| compound | symmetry | system | theory | result | measured |
|---|---|---|---|---|---|
| monoclinic K3SrF5 | P21/m | - | r²SCAN | density 3.06 g/cm³; cohesive energy 4.29 eV/atom | - |
| tetragonal NaCaP | P4/nmm | - | r²SCAN | shear modulus 33 GPa; Young's modulus 80 GPa | - |
| zinc-blende HgSe | F-43m | start: r²SCAN | G0W0's levels and their symmetry (from r2SCAN, with HSE06's spin-orbit coupling) | margin of the class by G0W0 0.33 eV; inversion energy by G0W0 (negative if inverted) -0.52 eV | - |
| tetragonal KCN | P41 | - | r²SCAN | formation energy 0.10 eV/atom | KCN (Fm-3m): formation enthalpy = -113 kJ/mol (298 K) |
| tetragonal ordered Ba0.5Sr0.5ZrO3 | I-42m | - | r²SCAN | magnetic moment 0.00 μB/atom | - |
| orthorhombic Sc3Ga2 | Immm | - | r²SCAN | density 4.40 g/cm³; energy above competing phases 79 meV/atom; cohesive energy 4.12 eV/atom; states at Fermi level 0.48 per eV per atom | - |
| orthorhombic YPdRuO5 | Pnma | - | r²SCAN | formation energy -1.74 eV/atom | - |
| monoclinic Ca3SiSe5 | C2 | - | r²SCAN | volume 28.0 Å³/atom | - |
| orthorhombic InAlSnO5 | Pbam | - | r2SCAN+rVV10 | magnetic moment 0.00 μB/atom | - |
| LiFeAs | P4/nmm | - | PBEsol | formation energy -0.47 eV/atom | - |
| RbPbCl3 | Cmcm | - | an optimally tuned hybrid with spin-orbit coupling | calculated band gap 4.63 eV | - |
| monoclinic YTa3N6 | P21/c | - | r²SCAN | density 9.72 g/cm³; energy above competing phases 11 meV/atom; cohesive energy 7.10 eV/atom | - |
| hexagonal ZnWN2 | P63/mmc | - | r²SCAN | bulk modulus 289 GPa | - |
| orthorhombic VPd2 | Immm | (051)-oriented surface | r²SCAN | work function 4.50 eV | - |
| monoclinic MnAlZrO5 | P21/c | - | r2SCAN+U | largest atomic moment 3.23 μB; magnetisation 0.00 T; lead of parallel spins over the best other order -23 meV per magnetic atom | - |
| orthorhombic Rb2CdOF2 | Immm | - | HSE06 | calculated least direct gap 3.45 eV; calculated band gap with spin-orbit coupling 2.66 eV | - |